Simulation summary

ωB97M-V/SMD//B3LYP-D4 predicts that the aqueous cleavage of the Ge-O bond of Ge(OH)3-OGe(OH)3 (a cluster model of GeO2) by F⁻ (no further explicit waters, etchant at 1 mol/L, associative path) (remark: this method missed its lab check; the vibrations don't confirm a saddle; with so few waters the separated reactants lie too high, so the etchant seems too reactive) has a ΔE(TS2, Ge–O cleavage) relative to separated reactants of -50.7 kJ/mol.
ωB97M-V/SMD//B3LYP-D4 predicts that the aqueous oxidation of the Si-H bond of Si(SiH3)(OH)2-H (a cluster model of silicon) by H2O2 with F⁻ (1 mol dm⁻³ preassociated etchant, 3 further water molecules treated explicitly, oxidation in more than one elementary step) (remark: this method missed its lab check; probably too high, as this functional overestimates saddles with a long O-O bond) has an electronic energy of the second transition state relative to the separated reactants (H-O forms, Si-H breaks, O-O breaks and 2 H transfers) of 57.7 kJ/mol.